Relaxed structures from a DFT study of a Si vacancy near the interface of HfO2 on Si(001)

They can include metastable forms and reference structures, such as a clean host or a free molecule. Learned potentials proposed many of the starting structures, and made any amorphous part.

A periodic cell (H4Hf39O90Si103, charge -2), relaxed in r2SCAN:
236
Lattice="10.8885 0 0 0 10.8885 0 -0.3885 -0.5417 31.6355" pbc="T T T"
O 6.343 9.661 -0.001
Si 1.252 10.419 0.032
O 1.244 4.197 0.349
Si 5.32 10.875 0.539
Si 2.469 3.116 0.573
Si 0.002 5.219 0.689
Si 2.232 8.378 0.739
Si 7.625 8.782 0.672
Si 7.481 3.168 0.783
Si 5.957 5.042 0.758
Si 1.344 1.285 1.687
Si 6.618 1.331 1.946
Si 9.347 4.008 1.95
Si 4.052 4.175 1.929
Si 3.907 9.517 1.909
Si 1.034 6.87 2.02
Si 6.834 6.867 1.957
Si 8.088 10.496 2.793
Si 10.738 2.505 3.116
Si 2.552 5.47 3.229
Si 5.274 8.09 3.228
Si 10.506 8.329 3.222
Si 2.599 0.016 3.261
Si 5.268 2.694 3.313
Si 8.138 5.476 3.353
Si 9.349 1.071 4.369
Si 1.223 3.954 4.488
Si 6.73 9.447 4.47
Si 1.204 9.454 4.548
Si 6.702 4.048 4.599
Si 3.929 6.746 4.616
Si 3.951 1.314 4.657
Si 9.503 6.809 4.682
Si 8.073 2.557 5.811
Si 5.382 -0.082 5.888
Si 10.73 -0.091 5.899
Si 2.564 2.672 5.95
Si 10.812 5.328 5.927
Si 2.584 8.128 5.934
Si 8.026 8.111 5.936
Si 5.31 5.38 5.957
Si 9.411 3.951 7.218
Si 1.185 1.294 7.264
Si 6.703 1.285 7.271
Si 3.938 4.023 7.316
Si 1.254 6.722 7.3
Si 6.67 6.76 7.292
Si 3.986 9.464 7.258
Si 9.383 9.461 7.303
Si 2.592 -0.063 8.584
Si 5.321 2.641 8.637
Si 10.749 2.653 8.643
Si 8.054 5.353 8.571
Si 10.746 8.081 8.643
Si 8.034 -0.069 8.674
Si 2.6 5.386 8.696
Si 5.304 8.102 8.652
Si 3.922 1.279 9.986
Si 9.404 1.308 10.015
Si 1.214 4.005 10.03
Si 6.698 4.038 9.961
Si 3.976 6.746 10.042
Si 9.388 6.696 9.993
Si 1.253 9.461 9.963
Si 6.645 9.454 10.026
Si -0.086 -0.053 11.329
Si 8.052 2.71 11.34
Si 7.989 8.037 11.348
Si 5.257 -0.072 11.374
Si 2.582 2.635 11.383
Si -0.136 5.372 11.397
Si 5.348 5.358 11.37
Si 2.595 8.12 11.359
Si 6.611 1.394 12.622
Si 9.393 9.45 12.577
Si 3.97 3.998 12.717
Si 1.268 6.742 12.717
Si 1.232 1.285 12.787
Si 9.393 4.025 12.79
Si 6.66 6.691 12.802
Si 3.91 9.453 12.787
Si 8.018 0.003 13.796
Si -0.167 8.118 13.964
Si 5.304 2.666 14.133
Si 2.673 5.384 14.082
Si 5.25 8.05 14.135
Si 2.574 -0.064 14.198
Si -0.094 2.691 14.158
Si 8.028 5.337 14.208
Si 6.71 9.562 15.149
Si 9.27 1.283 15.289
Si 9.494 6.739 15.416
Si 1.146 9.392 15.443
Si 1.335 4.068 15.504
Si 3.992 1.278 15.565
Si 6.621 3.997 15.614
Si 3.947 6.692 15.631
Si 8.134 8.313 16.441
Si 10.345 10.573 16.569
Si 5.583 -0.041 16.748
Si 0.36 5.836 16.722
Si 2.011 7.585 16.663
Si 7.718 2.264 16.777
Si 2.927 2.938 16.878
Si 5.158 5.179 17.111
O 9.195 9.459 17.205
O 6.676 1.076 17.32
O 6.992 7.617 17.326
O 4.041 3.994 17.562
O 10.583 0.414 18.026
H 8.424 2.801 17.966
O 5.031 9.871 17.963
H 2.204 8.004 18.069
O 2.321 2.302 18.25
O -0.007 5.397 18.232
O 5.726 5.745 18.541
Hf 5.982 7.988 19.031
Hf 9.217 10.24 19.319
O 7.712 8.979 19.388
Hf 0.993 1.41 19.466
O 1.688 10.309 19.536
O 3.924 7.903 19.589
Hf 3.697 10.018 19.715
O 10.56 2.844 19.774
O 8.566 6.143 19.837
O 8.071 0.913 19.893
O 4.346 1.081 19.909
Hf 10.104 4.863 19.981
O 5.983 3.03 20.054
Hf 3.949 3.186 20.252
O 10.111 8.752 20.304
O 2.491 4.58 20.491
Hf 6.833 4.96 20.479
O 5.503 9.75 20.639
O 8.504 3.783 20.697
O 10.483 0.386 20.767
Hf 6.241 0.909 20.795
O 6.517 7.129 20.751
O 2.097 1.997 21.059
O 4.82 5.079 21.083
Hf 3.357 6.652 21.166
Hf 8.374 7.873 21.183
Hf 9.207 2.006 21.404
O 0.346 5.314 21.536
Hf 0.873 9.598 21.471
O 1.538 7.662 21.585
O 2.972 10.073 21.628
O 7.672 9.886 21.856
O 7.301 1.937 22.223
O 4.062 2.893 22.263
Hf 1.659 3.847 22.291
O 9.133 6.377 22.413
O 4.43 7.703 22.367
O -0.222 2.868 22.539
O 6.896 4.94 22.533
O 5.219 0.471 22.661
Hf 3.166 0.863 22.78
Hf 5.714 9.152 22.803
O 3.037 5.464 22.943
O 10.231 8.769 22.86
Hf 0.158 6.795 23.01
O 1.112 -0.149 23.18
O 9.279 0.784 23.345
Hf 5.006 4.565 23.271
O 7.43 7.99 23.257
O 2.043 2.311 23.682
Hf 8.654 9.797 23.719
Hf 7.824 6.041 24.031
Hf 0.215 1.521 24.079
Hf 6.735 1.499 24.133
O 0.863 5.075 24.055
O 1.642 7.762 24.354
O 6.748 10.374 24.365
O 3.269 -0.218 24.533
O 5.929 3.264 24.476
O 5.711 6.054 24.533
O 9.916 6.683 24.838
O 4.989 8.656 24.818
Hf 2.628 6.032 24.964
O 3.649 4.275 25.1
O 8.545 4.442 25.192
Hf 1.64 9.582 25.334
O 0.263 2.888 25.542
O 0.62 0.385 25.746
O 5.12 1.322 25.659
O 8.011 1.55 25.72
O 8.873 9.621 25.704
Hf 10.511 4.819 25.772
O 7.631 7.034 25.872
Hf 4.666 10.289 26.044
Hf 5.684 7.324 26.174
Hf 4.403 3.037 26.419
O 1.403 5.698 26.53
O 3.686 6.833 26.519
Hf 9.373 7.772 26.595
O 0.321 8.674 26.747
Hf 7.783 3.337 26.847
O 2.986 9.48 26.813
O 5.936 4.294 26.89
O 6.236 9.278 27.061
Hf 7.979 -0.102 27.288
O 2.508 2.733 27.326
O 9.757 3.397 27.345
Hf 0.467 1.812 27.367
O 9.881 5.994 27.508
O 9.768 0.519 27.917
O 7.063 1.746 27.941
O 4.402 0.35 28.041
Hf 2.309 6.697 28.117
O 6.193 6.841 28.248
O 8.856 8.908 28.22
O 1.375 0.217 28.381
Hf -0.072 9.705 28.646
O 4.724 3.027 28.727
O 7.819 4.354 28.735
O 3.674 5.363 28.759
Hf 5.847 4.957 28.891
Hf 10.083 4.617 29.032
O 1.658 8.435 28.966
O 0.52 2.973 29.09
Hf 2.499 3.657 29.146
Hf 3.067 9.996 29.121
O 6.977 -0.35 29.191
O 1.177 5.373 29.153
Hf 5.622 1.235 29.275
O 4.49 8.625 29.352
Hf 6.473 8.587 29.359
O -0.365 9.796 30.604
O 2.792 2.524 30.739
O 4.648 0.254 30.77
O 5.503 4.919 30.824
O 7.754 7.814 30.82
H 7.288 2.295 30.933
O 9.785 5.069 30.925
O 2.219 10.342 30.889
H 2.491 7.197 31.191

A periodic cell (H4Hf39O90Si103, charge -1, net moment 1 μB), relaxed in r2SCAN:
236
Lattice="10.8885 0 0 0 10.8885 0 -0.3885 -0.5417 31.6355" pbc="T T T"
O 6.678 9.656 0.208
O 1.299 4.23 0.337
Si 7.382 8.212 0.335
Si 2.495 3.118 0.579
Si 5.604 -0.01 0.671
Si 5.956 4.937 0.742
Si 0.06 5.256 0.673
Si 2.355 8.429 0.724
Si 7.587 3.163 0.832
Si 1.375 1.3 1.684
Si 4.021 9.58 1.907
Si 4.078 4.147 1.966
Si 9.429 4.055 1.977
Si 6.756 6.753 2.045
Si 1.131 6.912 1.981
Si 6.795 1.371 2.112
Si 2.677 0.079 3.25
Si 10.813 2.568 3.162
Si 2.629 5.527 3.245
Si 10.613 8.341 3.223
Si 8.271 10.746 3.186
Si 5.356 8.205 3.286
Si 5.334 2.726 3.375
Si 8.21 5.486 3.394
Si 1.277 4.04 4.516
Si 9.45 1.294 4.604
Si 3.981 6.837 4.64
Si 1.244 9.565 4.557
Si 6.782 9.567 4.586
Si 3.983 1.372 4.7
Si 6.728 4.122 4.659
Si 9.516 6.902 4.699
Si -0.047 5.419 5.941
Si 5.382 -0.016 5.973
Si 10.813 0.001 5.99
Si 2.602 2.747 5.986
Si 8.107 2.71 5.953
Si 5.344 5.472 6
Si 2.605 8.213 5.952
Si 8.063 8.192 6.002
Si 1.253 1.378 7.339
Si 6.726 1.36 7.331
Si 3.976 4.095 7.348
Si 9.454 4.086 7.304
Si 1.284 6.8 7.322
Si 6.706 6.835 7.345
Si 3.989 9.534 7.319
Si 9.434 9.537 7.353
Si 8.083 5.45 8.647
Si 2.624 0.007 8.659
Si 8.065 -0.002 8.715
Si -0.107 2.732 8.688
Si 5.344 2.712 8.687
Si 2.624 5.451 8.719
Si -0.107 8.146 8.687
Si 5.322 8.17 8.691
Si 3.954 1.348 10.042
Si 9.429 1.378 10.048
Si 6.723 4.105 10.003
Si 1.274 9.525 10.011
Si 1.244 4.075 10.069
Si 3.996 6.806 10.072
Si 9.417 6.78 10.053
Si 6.667 9.521 10.061
Si -0.075 0.008 11.363
Si 5.279 -0.016 11.414
Si 2.598 2.696 11.423
Si 8.068 2.766 11.373
Si -0.116 5.429 11.435
Si 5.36 5.414 11.402
Si 8 8.105 11.391
Si 2.611 8.172 11.391
Si 9.404 9.515 12.609
Si 6.627 1.449 12.653
Si 1.286 6.793 12.748
Si 1.242 1.339 12.816
Si 3.987 4.053 12.751
Si 9.409 4.075 12.817
Si 6.67 6.743 12.831
Si 3.924 9.502 12.814
Si 8.024 0.056 13.825
Si -0.161 8.162 13.98
Si 2.683 5.428 14.112
Si 2.577 -0.022 14.218
Si -0.091 2.733 14.186
Si 5.308 2.706 14.158
Si 8.031 5.374 14.228
Si 5.251 8.091 14.16
Si 6.712 9.602 15.158
Si 9.27 1.329 15.317
Si 9.499 6.774 15.422
Si 1.34 4.104 15.524
Si 1.151 9.428 15.457
Si 3.993 1.311 15.584
Si 6.628 4.027 15.633
Si 3.949 6.734 15.66
Si 8.121 8.331 16.436
Si 10.333 10.592 16.564
Si 0.36 5.87 16.729
Si 2.005 7.622 16.681
Si 5.578 -0.018 16.758
Si 7.71 2.29 16.808
Si 2.922 2.964 16.898
Si 5.156 5.199 17.112
O 9.184 9.477 17.201
O 6.666 1.099 17.339
O 6.972 7.622 17.303
O 4.041 4.016 17.585
O 10.562 0.426 18.025
H 8.406 2.825 18.004
O 5.017 9.874 17.953
H 2.171 8.048 18.087
O -0.015 5.411 18.23
O 2.34 2.332 18.289
O 5.734 5.752 18.543
Hf 5.967 7.978 19.016
Hf 9.195 10.227 19.305
Hf 0.967 1.393 19.447
O 7.699 8.959 19.372
O 1.66 10.291 19.514
O 3.905 7.879 19.561
Hf 3.666 9.988 19.686
O 10.539 2.829 19.762
O 8.533 6.127 19.805
O 8.038 0.89 19.88
O 4.301 1.054 19.891
O 5.944 3.003 20.014
Hf 10.072 4.846 19.951
Hf 3.902 3.159 20.173
O 10.096 8.73 20.272
Hf 6.801 4.942 20.44
O 2.449 4.545 20.455
O 5.479 9.733 20.612
O 8.467 3.758 20.653
O 6.494 7.12 20.747
O 10.457 0.369 20.757
Hf 6.2 0.91 20.764
O 2.053 1.956 21.05
O 4.782 5.048 21.035
Hf 3.321 6.617 21.124
Hf 8.361 7.847 21.157
Hf 9.171 1.99 21.375
Hf 0.845 9.565 21.441
O 0.316 5.279 21.507
O 1.504 7.629 21.553
O 2.942 10.044 21.606
O 7.651 9.844 21.838
O 7.268 1.924 22.195
O 4.022 2.851 22.202
Hf 1.62 3.801 22.248
O 4.393 7.668 22.322
O 9.099 6.325 22.377
O -0.263 2.833 22.526
O 6.857 4.885 22.494
O 5.196 0.447 22.64
Hf 3.145 0.842 22.738
Hf 5.691 9.109 22.74
O 10.182 8.718 22.82
O 2.999 5.417 22.9
Hf 0.123 6.755 22.972
O 1.07 -0.215 23.178
Hf 4.96 4.494 23.203
O 7.399 7.945 23.238
O 9.219 0.756 23.343
O 2.009 2.269 23.653
Hf 8.62 9.752 23.694
Hf 0.183 1.473 24.049
O 0.818 5.023 24.018
Hf 7.795 5.987 23.982
Hf 6.732 1.455 24.102
O 1.595 7.716 24.32
O 6.71 10.334 24.346
O 5.852 3.187 24.427
O 3.23 -0.217 24.519
O 5.668 5.986 24.461
O 4.927 8.627 24.742
O 9.879 6.627 24.803
Hf 2.569 5.965 24.907
O 3.608 4.226 25.063
O 8.5 4.385 25.163
Hf 1.603 9.544 25.285
O 0.23 2.833 25.519
O 0.577 0.337 25.724
O 5.142 1.268 25.696
O 7.984 1.514 25.72
Hf 10.467 4.759 25.735
O 8.841 9.577 25.684
O 7.587 6.985 25.826
Hf 5.611 7.24 26.043
Hf 4.636 10.243 25.981
Hf 4.373 2.989 26.379
O 1.356 5.611 26.49
O 3.615 6.789 26.455
Hf 9.335 7.714 26.543
O 0.289 8.623 26.712
Hf 7.758 3.301 26.842
O 2.963 9.433 26.773
O 5.906 4.222 26.861
O 6.186 9.19 26.997
Hf 7.969 -0.104 27.244
Hf 0.446 1.768 27.34
O 2.479 2.663 27.312
O 9.736 3.353 27.332
O 9.851 5.944 27.482
O 9.742 0.462 27.905
O 7.083 1.726 27.969
O 4.383 0.269 28.069
Hf 2.249 6.605 28.054
O 6.022 6.745 28.069
O 8.823 8.826 28.197
O 1.332 0.143 28.335
Hf -0.12 9.636 28.606
O 4.708 2.971 28.708
O 7.786 4.342 28.718
O 3.63 5.3 28.72
Hf 5.8 4.898 28.866
O 1.635 8.349 28.922
Hf 10.055 4.573 29.014
Hf 3.003 9.91 29.014
O 6.964 -0.42 29.101
O 0.493 2.908 29.084
Hf 2.474 3.588 29.134
O 1.143 5.304 29.129
Hf 6.401 8.517 29.052
Hf 5.625 1.173 29.271
O 4.511 8.637 29.423
O 7.341 7.288 30.476
O -0.293 9.751 30.584
O 2.816 2.495 30.748
O 2.302 -0.517 30.813
O 5.464 4.83 30.821
O 9.805 5.074 30.919
O 4.948 0.322 30.959
H 7.423 2.244 31.008
H 2.613 7.227 31.187
Si 0.957 9.903 31.62

A periodic cell (H4Hf39O90Si103, charge -1, net moment 1 μB), relaxed in r2SCAN:
236
Lattice="10.8885 0 0 0 10.8885 0 -0.3885 -0.5417 31.6355" pbc="T T T"
O 1.762 9.376 0.085
O 1.227 4.12 0.249
Si 7.62 8.302 0.259
Si 5.405 10.678 0.432
Si 2.402 3.002 0.527
Si 0.366 10.09 0.613
Si 7.488 3.156 0.721
Si 5.839 4.93 0.724
Si 0.049 5.198 0.652
Si 2.685 8.134 0.671
Si 1.224 1.227 1.681
Si 6.657 1.268 1.836
Si 3.99 4.046 1.911
Si 9.359 4.024 1.898
Si 1.252 6.783 1.9
Si 6.719 6.769 1.888
Si 4.059 9.486 1.954
Si 10.78 8.495 2.778
Si 8.18 10.679 2.978
Si 10.739 2.569 3.138
Si 2.652 0.049 3.174
Si 5.318 2.647 3.237
Si 2.638 5.439 3.239
Si 8.141 5.515 3.256
Si 5.403 8.135 3.288
Si 9.514 7.039 4.382
Si 1.218 9.557 4.446
Si 9.317 1.252 4.471
Si 1.209 4.037 4.484
Si 6.701 4.096 4.53
Si 6.751 9.606 4.518
Si 3.951 1.37 4.612
Si 3.964 6.806 4.597
Si 10.78 5.531 5.775
Si 5.329 -0.013 5.906
Si 10.737 -0.011 5.855
Si 2.561 2.739 5.917
Si 8.059 2.707 5.862
Si 5.327 5.428 5.92
Si 2.556 8.191 5.866
Si 8.081 8.217 5.857
Si 1.194 1.358 7.235
Si 9.411 4.139 7.163
Si 1.235 6.803 7.247
Si 6.712 6.834 7.215
Si 3.935 9.531 7.236
Si 6.683 1.367 7.26
Si 3.946 4.08 7.285
Si 9.411 9.531 7.274
Si 2.571 0.004 8.585
Si 8.034 0 8.633
Si 5.311 2.708 8.635
Si 10.744 2.764 8.567
Si 2.588 5.45 8.64
Si 8.054 5.46 8.565
Si 5.306 8.162 8.581
Si 10.753 8.153 8.627
Si 6.693 4.116 9.939
Si 3.911 1.344 9.979
Si 9.397 1.402 9.957
Si 1.208 4.074 9.993
Si 3.973 6.811 9.989
Si 9.385 6.783 9.989
Si 1.239 9.531 9.962
Si 6.634 9.519 9.98
Si -0.112 0.03 11.301
Si 8.041 2.775 11.313
Si 5.328 5.424 11.344
Si 7.969 8.114 11.329
Si 2.594 8.177 11.333
Si 5.25 -0.017 11.351
Si 2.562 2.7 11.364
Si 10.745 5.432 11.375
Si 6.603 1.45 12.602
Si 9.37 9.528 12.558
Si 3.956 4.057 12.699
Si 1.264 6.795 12.698
Si 1.212 1.348 12.771
Si 9.384 4.081 12.771
Si 6.643 6.753 12.781
Si 3.903 9.507 12.77
Si 7.997 0.062 13.797
Si 10.703 8.173 13.934
Si 5.282 2.712 14.115
Si 2.658 5.431 14.077
Si 5.232 8.1 14.126
Si 2.553 -0.013 14.177
Si -0.115 2.743 14.154
Si 8.008 5.388 14.186
Si 6.688 9.611 15.146
Si 9.251 1.334 15.295
Si 9.479 6.79 15.393
Si 1.124 9.438 15.423
Si 1.32 4.111 15.506
Si 3.969 1.319 15.558
Si 6.603 4.04 15.596
Si 3.931 6.738 15.627
Si 8.112 8.353 16.429
Si 10.323 -0.278 16.565
Si 0.338 5.88 16.715
Si 1.989 7.634 16.65
Si 5.554 -0.006 16.753
Si 7.687 2.305 16.777
Si 2.908 2.972 16.892
Si 5.143 5.213 17.102
O 9.173 9.495 17.206
O 6.642 1.119 17.322
O 6.98 7.658 17.328
O 4.029 4.028 17.569
O 10.574 0.432 18.033
H 8.382 2.846 17.972
O 5.003 9.904 17.974
H 2.179 8.068 18.053
O -0.032 5.427 18.224
O 2.334 2.336 18.288
O 5.726 5.766 18.536
Hf 5.966 7.998 19.033
Hf 9.206 10.239 19.321
O 7.7 8.983 19.413
Hf 0.981 1.404 19.47
O 3.899 7.899 19.593
O 1.66 10.304 19.558
Hf 3.666 10.007 19.723
O 10.556 2.844 19.796
O 8.053 0.901 19.901
O 4.307 1.073 19.937
O 8.561 6.151 19.863
Hf 10.098 4.864 19.971
O 5.952 3.019 20.061
Hf 3.913 3.178 20.224
O 10.093 8.755 20.322
O 2.454 4.566 20.496
Hf 6.813 4.962 20.469
O 5.475 9.747 20.646
O 8.487 3.778 20.669
O 10.463 0.387 20.792
Hf 6.218 0.917 20.798
O 6.5 7.132 20.754
O 2.058 1.976 21.084
O 4.791 5.067 21.067
Hf 3.321 6.631 21.159
Hf 8.36 7.863 21.196
Hf 9.188 2.013 21.401
Hf 0.837 9.591 21.502
O 0.317 5.287 21.555
O 1.503 7.655 21.6
O 2.931 10.079 21.656
O 7.63 9.885 21.896
O 7.292 1.939 22.216
O 4.009 2.888 22.253
Hf 1.634 3.819 22.3
O 4.407 7.679 22.346
O 9.114 6.359 22.439
O 6.879 4.935 22.516
O -0.255 2.834 22.583
O 5.207 0.48 22.674
Hf 3.16 0.87 22.783
Hf 5.687 9.132 22.772
O 10.175 8.743 22.875
O 3.007 5.442 22.951
Hf 0.137 6.773 23.024
Hf 4.988 4.529 23.243
O 1.045 -0.214 23.273
O 7.393 7.964 23.266
O 9.201 0.777 23.431
O 2.008 2.282 23.705
Hf 8.606 9.76 23.751
Hf 7.824 6.007 24.043
Hf 0.182 1.498 24.126
Hf 6.78 1.483 24.138
O 0.834 5.043 24.079
O 5.922 3.224 24.414
O 1.598 7.742 24.376
O 6.68 10.356 24.415
O 5.707 5.999 24.516
O 3.235 -0.206 24.554
O 4.922 8.642 24.76
O 9.91 6.654 24.865
Hf 2.587 5.998 24.976
O 3.643 4.256 25.128
O 8.526 4.412 25.25
Hf 1.59 9.574 25.335
O 0.242 2.861 25.593
O 5.142 1.322 25.678
O 8.833 9.617 25.746
O 0.642 0.395 25.839
O 7.988 1.505 25.809
Hf 10.504 4.802 25.804
O 7.628 7.056 25.849
Hf 4.692 10.285 25.96
Hf 5.647 7.28 26.078
Hf 4.369 3 26.444
O 3.636 6.87 26.482
O 1.4 5.67 26.577
Hf 9.384 7.77 26.609
O 0.298 8.717 26.783
O 2.967 9.521 26.843
Hf 7.789 3.277 26.905
O 5.94 4.174 26.919
O 6.17 9.203 27.059
Hf 7.979 -0.146 27.364
Hf 0.433 1.795 27.428
O 2.484 2.648 27.378
O 9.766 3.362 27.405
O 9.877 5.982 27.533
O 4.426 0.291 28.014
O 9.768 0.464 28.01
O 7.066 1.684 28.062
O 6.053 6.729 28.06
Hf 2.373 6.685 28.157
O 8.848 8.869 28.26
O 1.331 0.177 28.688
O 3.689 5.256 28.655
O 4.722 2.935 28.761
O 7.823 4.326 28.767
Hf 5.864 4.91 28.905
Hf -0.158 9.643 28.856
Hf 3.038 9.932 28.911
O 1.565 8.426 29.022
O 0.528 2.968 29.132
Hf 10.113 4.631 29.053
O 6.877 -0.473 29.202
Hf 2.512 3.603 29.177
O 1.222 5.363 29.198
O 4.228 8.332 29.168
Hf 6.224 8.458 29.166
Hf 5.597 1.152 29.324
O 7.275 7.172 30.369
O 4.376 -0.117 30.65
O 2.792 2.365 30.729
O 5.32 4.809 30.8
O 10.144 9.747 30.789
H 7.286 2.304 30.863
O 9.808 5.141 30.931
H 3.018 6.927 31.182
O 6.051 8.952 31.468

A periodic cell (H4Hf39O90Si103, charge -1, net moment 1 μB), relaxed in r2SCAN:
236
Lattice="10.8885 0 0 0 10.8885 0 -0.3885 -0.5417 31.6355" pbc="T T T"
O 1.04 9.103 0.148
O 1.182 4.129 0.309
Si 8.05 8.699 0.282
Si 10.61 10.078 0.36
Si 5.436 10.719 0.411
Si 2.33 2.975 0.548
Si 10.86 5.173 0.693
Si 2.264 8.141 0.676
Si 7.436 3.167 0.772
Si 5.913 5.059 0.753
Si 1.022 1.123 1.637
Si 6.926 6.95 1.838
Si 3.9 9.467 1.759
Si 6.594 1.287 1.892
Si 9.302 3.997 1.95
Si 3.974 4.076 1.898
Si 1.063 6.743 2.066
Si 2.514 -0.037 3.11
Si 5.316 8.124 3.136
Si 8.076 10.72 3.118
Si 10.695 2.535 3.153
Si 10.557 8.294 3.197
Si 5.234 2.651 3.283
Si 2.571 5.393 3.278
Si 8.091 5.503 3.299
Si 9.325 1.235 4.542
Si 1.175 3.963 4.528
Si 1.188 9.474 4.533
Si 6.638 9.506 4.523
Si 3.848 1.286 4.573
Si 6.653 4.07 4.558
Si 3.952 6.782 4.562
Si 9.434 6.837 4.648
Si 5.262 -0.057 5.903
Si 10.723 -0.062 5.919
Si 2.522 2.656 5.94
Si 8.013 2.67 5.895
Si 5.284 5.405 5.935
Si 10.76 5.379 5.92
Si 2.569 8.137 5.906
Si 7.973 8.145 5.931
Si 1.165 1.306 7.294
Si 6.63 1.317 7.264
Si 3.906 4.033 7.286
Si 9.372 4.033 7.262
Si 1.228 6.746 7.284
Si 6.64 6.777 7.29
Si 3.919 9.479 7.281
Si 9.353 9.482 7.295
Si 2.551 -0.049 8.621
Si 5.277 2.671 8.645
Si 10.716 2.685 8.644
Si 8.019 5.408 8.61
Si 5.269 8.121 8.647
Si 10.721 8.105 8.637
Si 7.991 -0.04 8.653
Si 2.569 5.396 8.675
Si 3.891 1.304 9.999
Si 9.362 1.334 10.005
Si 1.187 4.028 10.029
Si 6.661 4.064 9.969
Si 9.365 6.738 10.011
Si 3.942 6.759 10.032
Si 1.21 9.478 9.983
Si 6.614 9.478 10.016
Si -0.131 -0.026 11.332
Si 8.021 2.734 11.341
Si 5.235 -0.049 11.373
Si 2.549 2.659 11.389
Si 5.312 5.382 11.375
Si 10.729 5.396 11.4
Si 2.565 8.133 11.361
Si 7.959 8.075 11.354
Si 6.586 1.413 12.626
Si 9.359 9.48 12.589
Si 3.941 4.018 12.723
Si 1.246 6.756 12.725
Si 1.197 1.308 12.787
Si 9.37 4.046 12.789
Si 6.633 6.715 12.801
Si 3.888 9.471 12.782
Si 7.992 0.032 13.81
Si 10.696 8.137 13.96
Si 5.277 2.684 14.133
Si 2.651 5.399 14.095
Si 5.227 8.072 14.137
Si 2.549 -0.043 14.189
Si -0.121 2.713 14.165
Si 8.004 5.359 14.204
Si 6.687 9.581 15.155
Si 9.246 1.309 15.301
Si 9.475 6.755 15.415
Si 1.128 9.409 15.432
Si 1.316 4.079 15.519
Si 3.967 1.292 15.565
Si 6.601 4.013 15.608
Si 3.929 6.713 15.637
Si 8.122 8.334 16.436
Si 10.337 10.595 16.559
Si 0.345 5.856 16.722
Si 1.991 7.608 16.662
Si 5.559 -0.024 16.751
Si 7.689 2.282 16.788
Si 2.918 2.952 16.893
Si 5.148 5.195 17.106
O 9.188 9.48 17.203
O 6.644 1.096 17.332
O 6.99 7.643 17.338
O 4.035 4.01 17.573
O 10.595 0.426 18.022
H 8.389 2.827 17.978
O 5.007 9.885 17.969
H 2.173 8.038 18.067
O -0.007 5.414 18.237
O 2.354 2.315 18.29
O 5.734 5.753 18.534
Hf 5.972 8.002 19.032
Hf 9.23 10.236 19.305
O 7.712 8.995 19.406
Hf 0.997 1.401 19.467
O 1.674 10.297 19.547
O 3.907 7.889 19.582
Hf 3.678 10.003 19.71
O 10.578 2.845 19.789
O 8.584 6.157 19.848
O 8.093 0.908 19.879
O 4.339 1.063 19.935
O 5.978 3.021 20.034
Hf 10.12 4.865 19.981
Hf 3.948 3.171 20.219
O 10.112 8.75 20.306
Hf 6.83 4.96 20.443
O 2.484 4.561 20.492
O 5.484 9.723 20.629
O 8.509 3.785 20.666
O 6.519 7.129 20.737
O 10.488 0.382 20.784
Hf 6.258 0.882 20.778
O 2.091 1.972 21.075
O 4.817 5.065 21.058
Hf 3.341 6.622 21.146
Hf 8.38 7.855 21.167
Hf 9.216 2.014 21.388
Hf 0.861 9.59 21.486
O 0.354 5.29 21.553
O 1.527 7.657 21.585
O 2.954 10.077 21.641
O 7.611 9.931 21.882
O 7.312 1.946 22.179
O 4.05 2.891 22.253
Hf 1.669 3.821 22.297
O 4.428 7.675 22.334
O 9.145 6.37 22.417
O 6.905 4.975 22.491
O 5.243 0.478 22.648
O -0.216 2.838 22.564
Hf 3.198 0.878 22.754
Hf 5.694 9.131 22.769
O 3.042 5.444 22.947
O 10.192 8.755 22.852
Hf 0.169 6.78 23.011
Hf 5.03 4.547 23.235
O 7.419 7.987 23.234
O 1.081 -0.226 23.265
O 9.236 0.788 23.385
O 2.042 2.274 23.693
Hf 8.627 9.778 23.706
Hf 7.84 6.034 24.02
Hf 0.214 1.495 24.104
Hf 6.789 1.512 24.094
O 0.871 5.055 24.07
O 6.04 3.286 24.387
O 1.65 7.743 24.356
O 6.682 10.376 24.442
O 3.307 -0.234 24.499
O 5.726 6.021 24.521
O 9.94 6.675 24.836
O 4.964 8.615 24.763
Hf 2.629 6.001 24.969
O 3.677 4.244 25.118
O 8.555 4.451 25.207
Hf 1.671 9.591 25.287
O 5.123 1.378 25.581
O 0.257 2.878 25.554
O 8.015 1.547 25.745
O 8.896 9.646 25.682
O 0.738 0.416 25.808
Hf 10.521 4.824 25.782
O 7.652 7.075 25.837
Hf 4.792 10.309 25.906
Hf 5.677 7.286 26.116
Hf 4.365 3.001 26.462
O 3.664 6.849 26.511
O 1.416 5.677 26.557
Hf 9.415 7.794 26.568
O 0.366 8.71 26.743
Hf 7.79 3.326 26.838
O 3.068 9.52 26.801
O 5.925 4.213 26.898
O 6.234 9.229 27.04
Hf 8.024 -0.1 27.288
Hf 0.475 1.849 27.384
O 2.493 2.723 27.383
O 9.77 3.409 27.358
O 9.889 6.018 27.511
O 4.499 0.373 27.938
O 9.825 0.521 27.869
O 7.095 1.742 27.987
Hf 2.329 6.686 28.144
O 6.12 6.767 28.129
O 8.883 8.933 28.171
O 1.432 0.244 28.578
O 7.825 4.36 28.732
O 3.665 5.313 28.726
Hf -0.06 9.734 28.69
O 4.73 2.982 28.783
Hf 3.152 9.963 28.836
Hf 5.849 4.921 28.89
Hf 10.062 4.65 29.04
O 1.67 8.493 29.014
O 6.965 -0.39 29.15
O 0.503 2.998 29.113
Hf 2.477 3.64 29.204
O 1.18 5.388 29.185
Hf 6.417 8.528 29.188
Hf 5.659 1.203 29.287
O 4.418 8.5 29.273
O 7.663 7.496 30.42
O 10.091 10.104 30.477
O 4.483 0.013 30.642
O 2.726 2.399 30.745
O 5.437 4.898 30.81
H 7.23 2.3 30.91
O 9.78 5.104 30.941
H 2.504 6.905 31.149
O 6.256 9.135 31.519
